Computed values

Calculations on the elementary step WO2Cl2* → WOCl2* + O* on tetragonal WSi2(112) (Si termination) with CH3 pre-adsorbed at 4.8 per nm² (1.24 nm² cell) with rev-vdW-DF2 (remark: this method missed its lab check on clean surfaces' barriers; the surface itself rearranges; the layer rearranges into a higher form than its reference, and a lower one may exist; the saddle has no imaginary mode on a rigid slab) yield an intrinsic activation energy of the surface step, from the adsorbed reactant of 0.20 eV.

Calculations on the reaction TaCp(CO)3* → TaCp(CO)2* + CO* on N-terminated ε-TaN(10-11) with harmonic transition-state theory on RPBE//rev-vdW-DF2 (remark: the saddle has no imaginary mode on a rigid slab; an earlier saddle may be higher) yield a log10 k_f(200 °C) in s⁻¹ of 11.7, a log10 k_f(300 °C) in s⁻¹ of 11.9 and a log10 k_f(400 °C) in s⁻¹ of 12.1.

With rev-vdW-DF2, we obtain for the band of the bend of NH bonded to two Si (2 modes per cell) at the reacting site before the step Ru(dmbd)(CO)3 → Ru(dmbd)(CO)2* + CO (dmbd = 2,3-dimethylbutadiene) on β-Si3N4(0001) with 6.0 NH2 and 6.0 NH per nm² (1.5 nm² cell) (remark: such values missed their lab check in r2SCAN+rVV10) an intensity-weighted average harmonic wavenumber of 1191 cm-1.

With harmonic transition-state theory on rev-vdW-DF2, we obtain for fluorine abstraction from adsorbed Al(CH3CH(CH2)CH3)3F by the aluminum/ruthenium-terminated (110) face of RuAl to leave Al(CH3CH(CH2)CH3)3 and F on the surface (remark: this method missed its lab check on barriers) a log10 k_f(200 °C) in s⁻¹ of 6.8, a log10 k_f(300 °C) in s⁻¹ of 7.7, a log10 k_f(400 °C) in s⁻¹ of 8.4 and a log10 of the backward rate constant in site⁻¹ s⁻¹ at 300 °C and unit coverages of 5.1.

With r2SCAN ΔSCF on r2SCAN+rVV10 geometries, we obtain for a C atom (in C4H12NSi; bonded to 3 H and C; one of 2 alike) of the adsorbed product of the step O-H* + SiH2(NEt2)2 → O-SiH2(NEt2)* + HNEt2 on OH-terminated bixbyite In2O3(111) with a bridging OH density of 3.4 nm⁻² (coverage 0.56 per nm²) (remark: its lab check passed, but had no case like this; the product may have lower forms) a C 1s binding energy (referenced to the vacuum level of the adsorbate-free surface, calibrated to one measured line) of 289.07 eV.

With optB86b-vdW on r2SCAN geometries, we obtain for Sb impurity in SiTi (space group Pnma) (rich limits set by the pure elements or spontaneous vacancies, ignoring other compounds) (remark: the same calculation in r2SCAN missed its lab check) an activation energy for Si-vacancy-mediated diffusion at equilibrium under Ti-rich conditions, referenced to the most stable site of 4.04 eV and an equilibrium activation energy Q for diffusion via Si vacancies in the Si-rich limit, measured from its lowest-energy site of 5.59 eV.

Calculations on the reaction Si3H8* → SiH3SiH2SiH2* + H* on Si-terminated NbSi2(10-12) precovered with 5.2 I per nm² (1.53 nm² cell) with optB88-vdW//rev-vdW-DF2 (remark: not checked against measurements; an adsorbed state may be short-lived; the layer rearranges into a higher form than its reference, and a lower one may exist) yield a ΔE_rxn (species adsorbed separately) of -0.58 eV.

Calculations on vacancy-compensated Ga-doped Hf0.5Zr0.5O2 in the antipolar Pbca structure, 12.5% Ga on cation sites, 3.12% V_O on O sites (clamped to the polar phase's (111) plane at 0% biaxial strain, in its own lowest orientation, one quasi-random Hf14Zr14Ga4O62 cell) with HSE06 on r2SCAN+rVV10 geometries (remark: not checked against measurements) yield an offset of the highest occupied level from that of the polar Pca2_1 film, aligned at the anions of -0.03 eV and a CBM relative to the polar Pca21 film's CBM, anion-aligned of 0.04 eV.

With HSE06 on r2SCAN geometries, we obtain for a Zn atom (bonded to 5 O at 1.92 to 2.32 Å) in non-crystalline Ga-Zn oxide of metal composition Ga:Zn = 1:1 (defect-free, quenched sample 4) (remark: such values missed their lab check; a learned potential made the glass; the sign means little, as η is near 1) an electric quadrupole interaction constant C_Q(⁶⁷Zn) of -19.7 MHz.

Calculations on NO on Rh(111) precovered with C5HF6O2 (hfac) at 1.3 per nm² (1.57 nm² cell, hfac: hexafluoroacetylacetonate) with r2SCAN+rVV10//rev-vdW-DF2 (remark: the same calculation in rev-vdW-DF2 missed its lab check on clean surfaces; the slab's lower magnetic state isn't used) yield a binding energy to the surface (negative if bound) of -2.71 eV.

Calculations on an isolated slab of 8 cation layers cleaved from bulk rutile GeO2 (P42/mnm) along the (110) plane (bare) with one-shot HSE06 on r2SCAN+rVV10 orbitals and geometries (remark: not checked against measurements) yield a specific surface energy (mean of both faces) of 1.06 J/m^2 and a relative energy with respect to the bulk rutile phase (P42/mnm) of 148.2 meV per cation.

With DFT-r2SCAN, we obtain for a Zn atom (bonded to 4 O; 3.45 Å from the defect) at an O vacancy with one H 2.1 Å away (charge -1; as H on metal; the missing O was bonded to 2 In, 1 Ga and 1 Zn; the metals nearest to the vacant site are In at 1.3 Å, In at 2.1 Å, Ga at 2.3 Å, Zn at 2.7 Å and Ga at 3.4 Å) in non-crystalline InGaZnO4 formed by cooling at 3 kelvin per picosecond (remark: not checked against measurements; a learned potential made the glass; metals trap two of the electrons, and in HSE06 such forms are almost never as stable as charge +1; without the cell's charged background, about 0.2 eV higher per unit of positive charge; with the core hole its sign may differ) a Zn 1s binding energy shift in the initial-state approximation, relative to the Zn mean in the pristine film of 0.14 eV and a Zn 1s binding energy shift in the initial-state approximation, relative to the same atom without the defect of -0.01 eV.

Calculations on the Cl-Ca pair (Cl_O–Ca_Zr) in baddeleyite (O2Zr) (charge -2, spin 1/2, on the O site with 3 Zr at a mean 2.09 Å, about C1 symmetry, nucleus: Cl with 2 Zr at 2.44 to 2.47 Å, 3 O at 2.62 to 2.78 Å and 1 Ca at 2.66 Å, part of the defect, 2.47 Å from the atom with the most spin) with DFT-HSE06 yield a ³⁵Cl quadrupole coupling constant of -13.0 MHz, a η_Q of 0.87, a Voronoi spin population of the atom of 0.013 electrons, a p-projected spin magnetization within the atom's PAW sphere of -0.002 electrons and an integrated d spin density inside the atomic PAW sphere of 0.003 electrons.

With DD-PBE0, we obtain for oxygen vacancy in amorphous Al–Sn–Zn–O (Al:Sn:Zn = 1:2:4) (Fermi level at the conduction band minimum, against ½O2) (remark: a learned potential made the glass; not checked against measurements) a site-to-site standard deviation of the formation energy in charge state +2 of 0.77 eV and a site-to-site standard deviation of the formation energy in charge state 0 of 0.39 eV.

Calculations on the transition state of the gas-phase ligand exchange Sb(N(CH3)2)3 + SiH2Cl2 → Sb(N(CH3)2)2Cl + SiH2ClN(CH3)2 (singlet path) with ωB97X-D3(BJ) yield a Sb-N distance (breaking bond) of 2.22 Å, a Mayer bond index of the breaking Sb···N bond of 0.55, a Si-Cl distance (breaking bond) of 2.32 Å, a Mayer bond index of the breaking Si···Cl bond of 0.72, a Sb-Cl distance (forming bond) of 2.88 Å and a Mayer bond order (MBO) of the Sb–Cl bond being formed of 0.27.

With B3LYP-D4/C-PCM, we obtain for the aqueous cleavage of the Zn-O bond of Zn(OH)(H2O)2-OIn(OH)2(H2O) (a cluster model of an oxide of In, Ga, Zn or Sn, such as IGZO or ITO) by H2O2 (keeping its O-O bond) (3 further explicit waters, etchant at 1 mol/L, a path on which the metal first binds the new group) (remark: this method missed its lab check; the metal has fewer neighbors than in many solids, so may react far more easily than its film; the metal may hold too few waters; ωB97M-V's barriers on metals are below measured ones; forms with a further bridge, which can be much lower, were left out) a rise in G at 25 °C evaluated between the same two points as the ωB97M-V barrier of 30.3 kJ/mol.

With LAK on r2SCAN geometries, we obtain for an O atom (bonded to 2 In and 2 Zn; 2.45 Å from the defect) at an O vacancy with one H 4.1 Å away (charge -1; as H on metal; the missing O was bonded to 1 In and 3 Zn; the metals nearest to the vacant site are In at 1.4 Å, Zn at 1.8 Å, Zn at 2.1 Å, Zn at 2.7 Å and Zn at 3.3 Å) in non-crystalline In-Zn oxide of metal composition In:Zn = 1:3 (remark: such values missed their lab check; a learned potential made the glass; it may ionize in a larger cell; metals trap two of the electrons, and in HSE06 such forms are almost never as stable as charge +1; the sign means little, as η is near 1) an electric quadrupole coupling constant C_Q of the O-17 nucleus of 1.56 MHz.

With r2SCAN+rVV10, we obtain for a shorted capacitor of wurtzite Al0.75Y0.25N (0001) between Ni(111) electrodes (8 cation planes thick, ordered alloy with zigzag chains of the rarer cation, fcc Ni strained to fit the film, abrupt single-domain model) (remark: the same calculation in HSE06 missed its lab check) an n-type Schottky barrier with polarisation pointing away from the interface of 1.45 eV, an n-type Schottky barrier with polarisation pointing towards the interface of 1.87 eV, a Schottky barrier for holes Φ_Bp (P away from the contact) of 1.83 eV and a hole injection barrier at the electrode to which the polarization points of 1.41 eV.

Calculations on the reaction ZrHCpCl2* + H* → ZrCpCl2* + H2* on Al-terminated D023-ZrAl3(110) with r2SCAN+rVV10//rev-vdW-DF2 (remark: the same calculation in rev-vdW-DF2 missed its lab check; a lower minimum lies just before the saddle) yield an E_TS − E_IS, with the reactants adsorbed separately as the initial state of 1.53 eV.

With G0W0@ωB97X-D3(BJ)//ωB97X-D3(BJ), we obtain for gaseous Ga(acac)3 (name: tris(acetylacetonato)gallium) (remark: not checked against measurements) a binding energy of the occupied level numbered 2 from the HOMO, degenerate sets counted once of 9.5 eV, a binding energy of the occupied level numbered 3 from the HOMO, degenerate sets counted once of 9.8 eV, a binding energy of the occupied level numbered 4 from the HOMO, degenerate sets counted once of 10.9 eV, a binding energy of the occupied level numbered 5 from the HOMO, degenerate sets counted once of 11.4 eV, a binding energy of the occupied level numbered 6 from the HOMO, degenerate sets counted once of 11.9 eV and a binding energy of the occupied level numbered 7 from the HOMO, degenerate sets counted once of 12.4 eV.

Calculations on a t-phase (P42/nmc) ZrO2(100) capacitor with shorted top and bottom Pt(110) electrodes (8 cation planes thick, clamped to the polar phase's lattice, pseudocubic indices, fourfold axis in the plane along the polar phase's long axis, fcc Pt strained to fit the film, abrupt single-domain model) with PBEsol with a finer k-mesh on r2SCAN+rVV10 geometries (remark: not checked against measurements; the electrode is strained by up to 5.3%; an electrode reconstructed; an electrode reconstructed in the reference capacitor) yield a total energy of the capacitor minus that of its polar-film counterpart of 37 meV per formula unit.

With r2SCAN on HSE06 geometries, we obtain for the S-B pair (S_O–B_Si) in α-quartz O2Si (charge 0, spin 1/2, about C1 symmetry, nucleus: Si with 3 O at 1.61 Å and 1 S at 2.09 Å, 2.09 Å from the atom with the most spin) a Voronoi spin population of the atom of 0.005 electrons.

With r2SCAN+rVV10, we obtain for ZrCl4 on GaN(10-10) (F on every top Ga, H on every top N, one each) (coverage 1.01 per nm², intact) (remark: at best metastable, as a reacted form is lower in r2SCAN+rVV10) a net Bader charge of the adsorbate of 0.03 e and a vacuum-level change caused by the adsorbate of 0.81 eV.

Calculations on one triplet O2 molecule in amorphous Hf2Si2O5N2 (at one cell's bottleneck, in a ring of 2 Hf, 4 Si, 2 N and 4 O atoms, centred 1.84 Å from the nearest atom of the undisturbed glass, closest contact O to O 2.32 Å) with PBE0-D3(BJ) on r2SCAN+rVV10 geometries (remark: not checked against measurements; a learned potential made the glass; the search can miss sites where the gas takes an electron or reacts; for the intact gas, which may also react with the glass) yield a gas permeation barrier, taken as the maximum insertion energy along the easiest path through the glass with respect to the free gas of 2.70 eV.